ScNi₄Cu₈ [I4/mmm] / r2SCAN meta-GGA / volume-normalised absorption cross-section of a small spherical particle in water over 400–700 nm 16 μm²/μm³ / volume-normalised absorption cross-section of a small spherical particle in water over 700–1350 nm 4.9 μm²/μm³
BaAu₅Sn₂ [Immm] / r2SCAN meta-GGA / volume-normalised absorption cross-section of a small spherical particle in water over 400–700 nm 21 μm²/μm³ / volume-normalised absorption cross-section of a small spherical particle in water over 700–1350 nm 6.0 μm²/μm³
Y₂Pt₄CuAl₃ [P4̄m2] / r2SCAN meta-GGA / volume-normalised absorption cross-section of a small spherical particle in water over 400–700 nm 23 μm²/μm³ / volume-normalised absorption cross-section of a small spherical particle in water over 700–1350 nm 5.0 μm²/μm³
La₅As₄Te [Immm] / r²SCAN+rVV10 / volume-normalised absorption cross-section of a small spherical particle in water over 400–700 nm 9.7 μm²/μm³ / volume-normalised absorption cross-section of a small spherical particle in water over 700–1350 nm 2.4 μm²/μm³
Zr₂ZnSi [P2₁/m] / r2SCAN meta-GGA / volume-normalised absorption cross-section of a small spherical particle in water over 400–700 nm 15 μm²/μm³ / volume-normalised absorption cross-section of a small spherical particle in water over 700–1350 nm 7.3 μm²/μm³
Rh₅AgZn₆ [Immm] / r2SCAN meta-GGA / volume-normalised absorption cross-section of a small spherical particle in water over 400–700 nm 19 μm²/μm³ / volume-normalised absorption cross-section of a small spherical particle in water over 700–1350 nm 6.9 μm²/μm³
La₂IrGa₇ [P4̄m2] / r2SCAN meta-GGA / volume-normalised absorption cross-section of a small spherical particle in water over 400–700 nm 13 μm²/μm³ / volume-normalised absorption cross-section of a small spherical particle in water over 700–1350 nm 3.8 μm²/μm³
Ca2La2Ru [P4/mmm] / r2SCAN meta-GGA / volume-normalised absorption cross-section of a small spherical particle in water over 400–700 nm 28 μm²/μm³ / volume-normalised absorption cross-section of a small spherical particle in water over 700–1350 nm 6.3 μm²/μm³
Sr₄PtCu₃ [Pmm2] / r2SCAN meta-GGA / volume-normalised absorption cross-section of a small spherical particle in water over 400–700 nm 30 μm²/μm³ / volume-normalised absorption cross-section of a small spherical particle in water over 700–1350 nm 8.9 μm²/μm³
Sc2CuGa3 [Fmmm] / r2SCAN meta-GGA / volume-normalised absorption cross-section of a small spherical particle in water over 400–700 nm 15 μm²/μm³ / volume-normalised absorption cross-section of a small spherical particle in water over 700–1350 nm 6.5 μm²/μm³
La6AgSn [I4/mmm] / r2SCAN meta-GGA / volume-normalised absorption cross-section of a small spherical particle in water over 400–700 nm 18 μm²/μm³ / volume-normalised absorption cross-section of a small spherical particle in water over 700–1350 nm 3.8 μm²/μm³
Sr2RhCu3Ge4 [P-4m2] / r2SCAN meta-GGA / volume-normalised absorption cross-section of a small spherical particle in water over 400–700 nm 29 μm²/μm³ / volume-normalised absorption cross-section of a small spherical particle in water over 700–1350 nm 4.3 μm²/μm³
ScMgAu2Ga2 [P-3m1] / r2SCAN meta-GGA / volume-normalised absorption cross-section of a small spherical particle in water over 400–700 nm 17 μm²/μm³ / volume-normalised absorption cross-section of a small spherical particle in water over 700–1350 nm 7.0 μm²/μm³
Au₂GaSb [R3m] / r2SCAN meta-GGA / volume-normalised absorption cross-section of a small spherical particle in water over 400–700 nm 11 μm²/μm³ / volume-normalised absorption cross-section of a small spherical particle in water over 700–1350 nm 2.4 μm²/μm³
Mg₂B [R3m] / r2SCAN meta-GGA / volume-normalised absorption cross-section of a small spherical particle in water over 400–700 nm 10 μm²/μm³ / volume-normalised absorption cross-section of a small spherical particle in water over 700–1350 nm 2.5 μm²/μm³
Pd₈Zn₂S [Immm] / r2SCAN meta-GGA / volume-normalised absorption cross-section of a small spherical particle in water over 400–700 nm 17 μm²/μm³ / volume-normalised absorption cross-section of a small spherical particle in water over 700–1350 nm 5.0 μm²/μm³
TaNb₂ [Cmmm] / r2SCAN meta-GGA / volume-normalised absorption cross-section of a small spherical particle in water over 400–700 nm 15 μm²/μm³ / volume-normalised absorption cross-section of a small spherical particle in water over 700–1350 nm 4.4 μm²/μm³
AgSbSe₂ [I4₁/amd] / r2SCAN meta-GGA / volume-normalised absorption cross-section of a small spherical particle in water over 400–700 nm 14 μm²/μm³ / volume-normalised absorption cross-section of a small spherical particle in water over 700–1350 nm 3.4 μm²/μm³
Ca₃Au₃Si [C2/m] / r2SCAN meta-GGA / volume-normalised absorption cross-section of a small spherical particle in water over 400–700 nm 28 μm²/μm³ / volume-normalised absorption cross-section of a small spherical particle in water over 700–1350 nm 6.7 μm²/μm³
Ti₂RhPdAl₂ [P6̄m2] / r2SCAN meta-GGA / volume-normalised absorption cross-section of a small spherical particle in water over 400–700 nm 16 μm²/μm³ / volume-normalised absorption cross-section of a small spherical particle in water over 700–1350 nm 4.8 μm²/μm³
Ti₂Ta₂VB₆ [Cmmm] / r2SCAN meta-GGA / volume-normalised absorption cross-section of a small spherical particle in water over 400–700 nm 14 μm²/μm³ / volume-normalised absorption cross-section of a small spherical particle in water over 700–1350 nm 5.1 μm²/μm³
YRh₂Pt₃ [Cmmm] / r2SCAN meta-GGA / volume-normalised absorption cross-section of a small spherical particle in water over 400–700 nm 14 μm²/μm³ / volume-normalised absorption cross-section of a small spherical particle in water over 700–1350 nm 3.2 μm²/μm³
FrPd2Sb [Pmmn] / r²SCAN+rVV10 / volume-normalised absorption cross-section of a small spherical particle in water over 400–700 nm 24 μm²/μm³ / volume-normalised absorption cross-section of a small spherical particle in water over 700–1350 nm 8.2 μm²/μm³
Sb₄Se₃ [R3̄m] / r²SCAN+rVV10 / volume-normalised absorption cross-section of a small spherical particle in water over 400–700 nm 8.3 μm²/μm³ / volume-normalised absorption cross-section of a small spherical particle in water over 700–1350 nm 2.5 μm²/μm³